DFT results

* gaseous SnCl4(NCMe), name: (acetonitrile)tetrachlorotin: binary-encounter-Bethe (BEB) theory on Hartree-Fock orbitals with an ωB97M-V threshold (remark: not checked against measurements) total electron-impact ionization cross section Q_ion(12 eV) 0.258 Å², total electron-impact ionization cross section Q_ion(15 eV) 2.46 Å², total electron-impact ionization cross section Q_ion(20 eV) 7.49 Å², total electron-impact ionization cross section Q_ion(30 eV) 14.5 Å², total electron-impact ionization cross section Q_ion(50 eV) 20.2 Å², total electron-impact ionization cross section Q_ion(70 eV) 21.3 Å²
* gaseous TiF4(thf), name: tetrafluoro(tetrahydrofuran)titanium: binary-encounter-Bethe (BEB) theory on Hartree-Fock orbitals with an ωB97M-V threshold (remark: not checked against measurements; Hartree-Fock's electronic state may differ from DFT's) total electron-impact ionization cross section Q_ion(12 eV) 0.0620 Å², total electron-impact ionization cross section Q_ion(15 eV) 0.473 Å², total electron-impact ionization cross section Q_ion(20 eV) 2.68 Å², total electron-impact ionization cross section Q_ion(30 eV) 8.02 Å², total electron-impact ionization cross section Q_ion(50 eV) 13.6 Å², total electron-impact ionization cross section Q_ion(70 eV) 15.7 Å²
* gaseous SnCl4(thf), name: tetrachloro(tetrahydrofuran)tin: binary-encounter-Bethe (BEB) theory on Hartree-Fock orbitals with an ωB97M-V threshold (remark: not checked against measurements) total electron-impact ionization cross section Q_ion(12 eV) 0.272 Å², total electron-impact ionization cross section Q_ion(15 eV) 2.54 Å², total electron-impact ionization cross section Q_ion(20 eV) 8.39 Å², total electron-impact ionization cross section Q_ion(30 eV) 16.9 Å², total electron-impact ionization cross section Q_ion(50 eV) 24.2 Å², total electron-impact ionization cross section Q_ion(70 eV) 25.8 Å²
* gaseous c-C5H10, name: cyclopentane: binary-encounter-Bethe (BEB) theory on Hartree-Fock orbitals with an ωB97M-V threshold (remark: not checked against measurements) total electron-impact ionization cross section Q_ion(12 eV) 0.0932 Å², total electron-impact ionization cross section Q_ion(15 eV) 1.28 Å², total electron-impact ionization cross section Q_ion(20 eV) 4.03 Å², total electron-impact ionization cross section Q_ion(30 eV) 8.35 Å², total electron-impact ionization cross section Q_ion(50 eV) 12.0 Å², total electron-impact ionization cross section Q_ion(70 eV) 12.8 Å²
* gaseous BH3(SMe2), name: (dimethyl sulfide)trihydridoboron: binary-encounter-Bethe (BEB) theory on Hartree-Fock orbitals with an ωB97M-V threshold (remark: not checked against measurements) total electron-impact ionization cross section Q_ion(12 eV) 0.393 Å², total electron-impact ionization cross section Q_ion(15 eV) 1.70 Å², total electron-impact ionization cross section Q_ion(20 eV) 4.41 Å², total electron-impact ionization cross section Q_ion(30 eV) 8.52 Å², total electron-impact ionization cross section Q_ion(50 eV) 11.7 Å², total electron-impact ionization cross section Q_ion(70 eV) 12.2 Å²
* gaseous C2F, name: fluoroethynyl radical: binary-encounter-Bethe (BEB) theory on Hartree-Fock orbitals with an ωB97M-V threshold (remark: not checked against measurements) total electron-impact ionization cross section Q_ion(12 eV) 0.0270 Å², total electron-impact ionization cross section Q_ion(15 eV) 0.445 Å², total electron-impact ionization cross section Q_ion(20 eV) 1.23 Å², total electron-impact ionization cross section Q_ion(30 eV) 2.44 Å², total electron-impact ionization cross section Q_ion(50 eV) 3.71 Å², total electron-impact ionization cross section Q_ion(70 eV) 4.12 Å²
* gaseous GeH3(vinyl), name: vinylgermane: binary-encounter-Bethe (BEB) theory on Hartree-Fock orbitals with an ωB97M-V threshold (remark: not checked against measurements) total electron-impact ionization cross section Q_ion(12 eV) 0.277 Å², total electron-impact ionization cross section Q_ion(15 eV) 1.45 Å², total electron-impact ionization cross section Q_ion(20 eV) 3.62 Å², total electron-impact ionization cross section Q_ion(30 eV) 6.72 Å², total electron-impact ionization cross section Q_ion(50 eV) 8.95 Å², total electron-impact ionization cross section Q_ion(70 eV) 9.24 Å²
* gaseous TiMeF3, name: trifluoro(methyl)titanium: binary-encounter-Bethe (BEB) theory on Hartree-Fock orbitals with an ωB97M-V threshold (remark: not checked against measurements; Hartree-Fock's electronic state may differ from DFT's) total electron-impact ionization cross section Q_ion(12 eV) 0.0582 Å², total electron-impact ionization cross section Q_ion(15 eV) 0.310 Å², total electron-impact ionization cross section Q_ion(20 eV) 1.33 Å², total electron-impact ionization cross section Q_ion(30 eV) 3.97 Å², total electron-impact ionization cross section Q_ion(50 eV) 6.68 Å², total electron-impact ionization cross section Q_ion(70 eV) 7.75 Å²
* gaseous Se(CF3), name: (trifluoromethyl)selenium: binary-encounter-Bethe (BEB) theory on Hartree-Fock orbitals with an ωB97M-V threshold (remark: not checked against measurements) total electron-impact ionization cross section Q_ion(12 eV) 0.246 Å², total electron-impact ionization cross section Q_ion(15 eV) 0.874 Å², total electron-impact ionization cross section Q_ion(20 eV) 1.96 Å², total electron-impact ionization cross section Q_ion(30 eV) 4.17 Å², total electron-impact ionization cross section Q_ion(50 eV) 6.46 Å², total electron-impact ionization cross section Q_ion(70 eV) 7.27 Å²
* gaseous RuO2Br, name: bromodioxoruthenium: binary-encounter-Bethe (BEB) theory on Hartree-Fock orbitals with an ωB97M-V threshold (remark: not checked against measurements; Hartree-Fock's electronic state may differ from DFT's) total electron-impact ionization cross section Q_ion(12 eV) 0.306 Å², total electron-impact ionization cross section Q_ion(15 eV) 1.37 Å², total electron-impact ionization cross section Q_ion(20 eV) 3.38 Å², total electron-impact ionization cross section Q_ion(30 eV) 6.49 Å², total electron-impact ionization cross section Q_ion(50 eV) 9.20 Å², total electron-impact ionization cross section Q_ion(70 eV) 9.94 Å²
* gaseous VO2(OH), name: hydroxodioxovanadium: binary-encounter-Bethe (BEB) theory on Hartree-Fock orbitals with an ωB97M-V threshold (remark: not checked against measurements; its ionization threshold is unsure; Hartree-Fock's electronic state may differ from DFT's) total electron-impact ionization cross section Q_ion(12 eV) 0.0442 Å², total electron-impact ionization cross section Q_ion(15 eV) 0.346 Å², total electron-impact ionization cross section Q_ion(20 eV) 1.69 Å², total electron-impact ionization cross section Q_ion(30 eV) 3.95 Å², total electron-impact ionization cross section Q_ion(50 eV) 6.18 Å², total electron-impact ionization cross section Q_ion(70 eV) 7.01 Å²
* gaseous Si(O)HMe, name: hydrido(methyl)oxosilicon: binary-encounter-Bethe (BEB) theory on Hartree-Fock orbitals with an ωB97M-V threshold (remark: not checked against measurements) total electron-impact ionization cross section Q_ion(12 eV) 0.168 Å², total electron-impact ionization cross section Q_ion(15 eV) 0.765 Å², total electron-impact ionization cross section Q_ion(20 eV) 2.36 Å², total electron-impact ionization cross section Q_ion(30 eV) 4.88 Å², total electron-impact ionization cross section Q_ion(50 eV) 7.02 Å², total electron-impact ionization cross section Q_ion(70 eV) 7.53 Å²
* gaseous RuF3(NH2), name: amidotrifluororuthenium: binary-encounter-Bethe (BEB) theory on Hartree-Fock orbitals with an ωB97M-V threshold (remark: not checked against measurements; its ionization threshold is unsure; Hartree-Fock's electronic state may differ from DFT's; a ground state's spin is unsure) total electron-impact ionization cross section Q_ion(12 eV) 0.0548 Å², total electron-impact ionization cross section Q_ion(15 eV) 0.218 Å², total electron-impact ionization cross section Q_ion(20 eV) 1.39 Å², total electron-impact ionization cross section Q_ion(30 eV) 4.22 Å², total electron-impact ionization cross section Q_ion(50 eV) 7.24 Å², total electron-impact ionization cross section Q_ion(70 eV) 8.49 Å²
* gaseous SeO, name: selenium monoxide: binary-encounter-Bethe (BEB) theory on Hartree-Fock orbitals with an ωB97M-V threshold (remark: not checked against measurements) total electron-impact ionization cross section Q_ion(12 eV) 0.270 Å², total electron-impact ionization cross section Q_ion(15 eV) 0.898 Å², total electron-impact ionization cross section Q_ion(20 eV) 1.97 Å², total electron-impact ionization cross section Q_ion(30 eV) 3.49 Å², total electron-impact ionization cross section Q_ion(50 eV) 4.74 Å², total electron-impact ionization cross section Q_ion(70 eV) 5.02 Å²
* gaseous SiF3(O2CH), name: trifluoro(formato)silane: binary-encounter-Bethe (BEB) theory on Hartree-Fock orbitals with an ωB97M-V threshold (remark: not checked against measurements) total electron-impact ionization cross section Q_ion(12 eV) 0.00167 Å², total electron-impact ionization cross section Q_ion(15 eV) 0.193 Å², total electron-impact ionization cross section Q_ion(20 eV) 0.883 Å², total electron-impact ionization cross section Q_ion(30 eV) 3.54 Å², total electron-impact ionization cross section Q_ion(50 eV) 6.68 Å², total electron-impact ionization cross section Q_ion(70 eV) 8.05 Å²
* gaseous GaH3, name: gallium trihydride: binary-encounter-Bethe (BEB) theory on Hartree-Fock orbitals with an ωB97M-V threshold (remark: not checked against measurements) total electron-impact ionization cross section Q_ion(12 eV) 0.175 Å², total electron-impact ionization cross section Q_ion(15 eV) 0.919 Å², total electron-impact ionization cross section Q_ion(20 eV) 2.06 Å², total electron-impact ionization cross section Q_ion(30 eV) 3.44 Å², total electron-impact ionization cross section Q_ion(50 eV) 4.39 Å², total electron-impact ionization cross section Q_ion(70 eV) 4.50 Å²